When Y5Cu2Bi [I4/mcm, No. 140] is calculated with r²SCAN, the elastic shear modulus is 21 GPa and the Young's modulus is 58 GPa.
When LiHf2S4 [Fd-3m, No. 227] is calculated with r2SCAN+rVV10, the elastic shear modulus is 24 GPa and the Young's modulus is 64 GPa.
We ran r²SCAN on Cu15Zn20FeS36 [P3m1] and found that its elastic shear modulus is 26 GPa and its Young's modulus is 71 GPa.
We ran r2SCAN+U on HfV3O8 [Pca21] and found that its elastic shear modulus is 90 GPa and its Young's modulus is 236 GPa.
When Si4N5 [C2/m, No. 12] is calculated with r²SCAN, the elastic shear modulus is 89 GPa and the Young's modulus is 224 GPa.
We ran r²SCAN on AgFe2Se3 [Pnma, No. 62] and found that its elastic shear modulus is 14 GPa and its Young's modulus is 39 GPa.
We ran r²SCAN on Sm3AgSiSe3S4 [P63, No. 173] and found that its elastic shear modulus is 34 GPa and its Young's modulus is 87 GPa.
We ran r²SCAN on Na5Sr2N [R-3m, No. 166] and found that its elastic shear modulus is 5 GPa and its Young's modulus is 14 GPa.
When MgZn7O8 [P3m1, No. 156] is calculated with r²SCAN, the elastic shear modulus is 43 GPa and the Young's modulus is 117 GPa.
We ran r2SCAN+U on InCr(BO3)2 [R-3, No. 148] and found that its elastic shear modulus is 96 GPa and its Young's modulus is 248 GPa.
When RaPrCuS3 [Pnma, No. 62] is calculated with r2SCAN+rVV10, the elastic shear modulus is 23 GPa and the Young's modulus is 60 GPa.
When BiScO4 [Cmmm, No. 65] is calculated with r²SCAN, the elastic shear modulus is 79 GPa and the Young's modulus is 205 GPa.